Computed values

At the HSE06 hybrid DFT level, monoclinic ZrHfSi4C6 (space group Cm) (+2% biaxial strain in the (001) plane, other dimensions held) shows a calculated smallest direct gap of 1.290 eV, a hole mass (harmonic mean over directions) of 0.900 m_e and a mean in-plane stress, positive in tension of 8.695 GPa.
According to HSE06 hybrid DFT, triclinic CsGeTaS5 (space group P-1) (at 1 GPa) has a calculated smallest direct gap of 1.697 eV.